First-principles data

YMgCu2Si2 (P-3m1); DFT (r2SCAN); yttrium 4d density of states at the Fermi energy per eV per yttrium atom 0.62; copper 3d density of states at the Fermi energy per eV per copper atom 0.13; silicon 3p density of states at the Fermi energy per eV per silicon atom 0.49
CaLa2PdIn3Ge2 (Amm2); DFT (r2SCAN); calcium 3d density of states at the Fermi energy per eV per calcium atom 0.22; lanthanum 5d density of states at the Fermi energy per eV per lanthanum atom 0.61; lanthanum 4f density of states at the Fermi energy per eV per lanthanum atom 0.077; palladium 4d density of states at the Fermi energy per eV per palladium atom 0.25; indium 5s density of states at the Fermi energy per eV per indium atom 0.077; indium 5p density of states at the Fermi energy per eV per indium atom 0.25
Sc4HfAg3 (P4/mmm); DFT (r2SCAN); scandium 3d density of states at the Fermi energy per eV per scandium atom 1.00; hafnium 5d density of states at the Fermi energy per eV per hafnium atom 1.23; silver 4d density of states at the Fermi energy per eV per silver atom 0.057
Y2ZrGe2 (P4/mbm); DFT (r2SCAN); yttrium 4d density of states at the Fermi energy per eV per yttrium atom 0.67; zirconium 4d density of states at the Fermi energy per eV per zirconium atom 1.05; germanium 4s density of states at the Fermi energy per eV per germanium atom 0.012; germanium 4p density of states at the Fermi energy per eV per germanium atom 0.20
MgPt2O6 (P-31m); DFT (r2SCAN); platinum 5d density of states at the Fermi energy per eV per platinum atom 0.34; oxygen 2p density of states at the Fermi energy per eV per oxygen atom 0.26
SrTaO3 (P4/mbm); DFT (r2SCAN); strontium 4d density of states at the Fermi energy per eV per strontium atom 0.069; tantalum 5d density of states at the Fermi energy per eV per tantalum atom 0.94; oxygen 2p density of states at the Fermi energy per eV per oxygen atom 0.049
RhPt5Cu2 (Pbam); DFT (r2SCAN); rhodium 4d density of states at the Fermi energy per eV per rhodium atom 1.18; platinum 5d density of states at the Fermi energy per eV per platinum atom 0.62; copper 3d density of states at the Fermi energy per eV per copper atom 0.24
La2Pd5Ga3 (Ibam); DFT (r2SCAN); lanthanum 5d density of states at the Fermi energy per eV per lanthanum atom 0.66; lanthanum 4f density of states at the Fermi energy per eV per lanthanum atom 0.086; palladium 4d density of states at the Fermi energy per eV per palladium atom 0.26; gallium 4s density of states at the Fermi energy per eV per gallium atom 0.059; gallium 4p density of states at the Fermi energy per eV per gallium atom 0.61
Hf2Zr4Al3N3 (C2/c); DFT (r2SCAN); hafnium 5d density of states at the Fermi energy per eV per hafnium atom 0.49; zirconium 4d density of states at the Fermi energy per eV per zirconium atom 0.58; aluminum 3p density of states at the Fermi energy per eV per aluminum atom 0.18; nitrogen 2p density of states at the Fermi energy per eV per nitrogen atom 0.054
La2PdAl (P4/mmm); DFT (r2SCAN); lanthanum 5d density of states at the Fermi energy per eV per lanthanum atom 0.54; lanthanum 4f density of states at the Fermi energy per eV per lanthanum atom 0.070; palladium 4d density of states at the Fermi energy per eV per palladium atom 0.14; aluminum 3p density of states at the Fermi energy per eV per aluminum atom 0.36
Pd5GeSb (P4/mmm); DFT (r2SCAN); palladium 4d density of states at the Fermi energy per eV per palladium atom 0.27; germanium 4s density of states at the Fermi energy per eV per germanium atom 0.093; germanium 4p density of states at the Fermi energy per eV per germanium atom 0.15; antimony 5s density of states at the Fermi energy per eV per antimony atom 0.047; antimony 5p density of states at the Fermi energy per eV per antimony atom 0.74
Dy5Ni2In4 (Pbam); DFT (r2SCAN); dysprosium 5d density of states at the Fermi energy per eV per dysprosium atom 0.80; nickel 3d density of states at the Fermi energy per eV per nickel atom 0.29; indium 5s density of states at the Fermi energy per eV per indium atom 0.030; indium 5p density of states at the Fermi energy per eV per indium atom 0.38
Sr2Ca (I4/mmm); DFT (r2SCAN); strontium 4d density of states at the Fermi energy per eV per strontium atom 0.69; calcium 3d density of states at the Fermi energy per eV per calcium atom 0.44
Pd7ZnBi2As2 (C2/m); DFT (r2SCAN); palladium 4d density of states at the Fermi energy per eV per palladium atom 0.24; zinc 3d density of states at the Fermi energy per eV per zinc atom 0.010; bismuth 6s density of states at the Fermi energy per eV per bismuth atom 0.032; bismuth 6p density of states at the Fermi energy per eV per bismuth atom 0.64; arsenic 4s density of states at the Fermi energy per eV per arsenic atom 0.042; arsenic 4p density of states at the Fermi energy per eV per arsenic atom 0.52
BaMg3Rh (Pm-3m); DFT (r2SCAN); barium 5d density of states at the Fermi energy per eV per barium atom 1.27; rhodium 4d density of states at the Fermi energy per eV per rhodium atom 0.17
TaV (P63/mmc); DFT (r2SCAN); tantalum 5d density of states at the Fermi energy per eV per tantalum atom 0.42; vanadium 3d density of states at the Fermi energy per eV per vanadium atom 0.64